Calculated properties

crystal  symmetry  system  theory  remark  initial-state Hf 4f binding-energy shift from the perfect crystal (one atom 2.6 Å from the defect's centre) [eV]  initial-state Hf 4f binding-energy shift from the perfect crystal (one atom 2.7 Å from the defect's centre) [eV]  initial-state Hf 4f binding-energy shift from the perfect crystal (one atom 3.0 Å from the defect's centre) [eV]  initial-state Hf 4f binding-energy shift from the perfect crystal (one atom 3.3 Å from the defect's centre) [eV]
monoclinic HfO2  P21/c  Al on Hf's site next to a vacancy of O, charge -1, on the O site with 4 Hf at 2.14 to 2.25 Å  r2SCAN meta-GGA  such values missed their lab check, which had only other elements; the frozen core may make Hf's shifts 10 to 20% too large  -0.54  -0.59  -0.42  -0.30